DFT results

Calculations on In5N2Sb3 [No. 44] (uniaxial strain ε = -1.6% along [010]) with r²SCAN yield a longest N–neighbour distance in the first coordination sphere of 2.229 Å and a ⟨ε⊥⟩ of 0.858 %. Calculations on C8H16N2O8S2 [P-1] (at 4 GPa) with r²SCAN+D3(BJ) yield a longest N–neighbour distance in the first coordination sphere of 1.035 Å and a relative volume variation of -11.46 %. Calculations on ordered Ta0.5Nb0.5N [No. 44] ((001) biaxial strain, ε = +0.8%) with r²SCAN yield a longest N–neighbour distance in the first coordination sphere of 2.246 Å and an out-of-plane strain normal to (001) of -0.438 %. With HSE06, we obtain for Zn2PN3 [Cmc21] (+1% biaxial strain in the (001) plane) a longest N–neighbour distance in the first coordination sphere of 1.709 Å and an out-of-plane strain normal to (001) of -0.597 %. With r²SCAN+D3(BJ), we obtain for C12H12N2Te2 [No. 2] (uniaxial strain ε = +3% along [001]) a longest N–neighbour distance in the first coordination sphere of 1.339 Å and a ⟨ε⊥⟩ of -0.992 %. Calculations on C2H9N4O4P [No. 9] (under 2 GPa pressure) with HSE06+D3 yield a longest N–neighbour distance in the first coordination sphere of 1.033 Å and a relative volume variation of -8.358 %. With r²SCAN, we obtain for ZrGeSiN4 [No. 74] ((001) biaxial strain, ε = -0.5%) a longest N–neighbour distance in the first coordination sphere of 2.190 Å and an out-of-plane strain normal to (001) of 0.472 %. Calculations on C18H8N4Te2 [C2/m] (+1% biaxial strain in the (001) plane) with r²SCAN+D3(BJ) yield a longest N–neighbour distance in the first coordination sphere of 1.364 Å and an out-of-plane strain normal to (001) of -0.339 %. With r²SCAN+D3(BJ), we obtain for C7H7NO3S [P-1] (at 2 GPa) a longest N–neighbour distance in the first coordination sphere of 1.231 Å and a relative volume variation of -9.785 %. With r²SCAN, we obtain for Hf3GeN [No. 63] ((100) biaxial strain, ε = +1.6%) a longest N–neighbour distance in the first coordination sphere of 2.279 Å and an out-of-plane strain normal to (100) of -1.563 %. With r²SCAN+D3(BJ), we obtain for C6H8N2O3 [C2/c] (at 1.5 GPa) a longest N–neighbour distance in the first coordination sphere of 1.339 Å and a relative volume variation of -7.700 %. With r²SCAN+D3(BJ), we obtain for C7H11NO4 [No. 4] (under 4 GPa pressure) a longest N–neighbour distance in the first coordination sphere of 1.463 Å and a relative volume variation of -13.01 %. With r²SCAN+D3(BJ), we obtain for C2H6N10S2 [No. 2] a longest N–neighbour distance in the first coordination sphere of 1.362 Å. Calculations on C7H9NO2S [No. 1] (under 2 GPa pressure) with r²SCAN+D3(BJ) yield a longest N–neighbour distance in the first coordination sphere of 1.020 Å and a relative volume variation of -9.887 %. With HSE06+D3, we obtain for VNO2F6 [No. 65] a longest N–neighbour distance in the first coordination sphere of 1.122 Å. Calculations on ordered Ga0.5Al1.5NAs [No. 8] ((010) biaxial strain, ε = -0.5%) with r²SCAN yield a longest N–neighbour distance in the first coordination sphere of 2.046 Å and an out-of-plane strain normal to (010) of 0.315 %.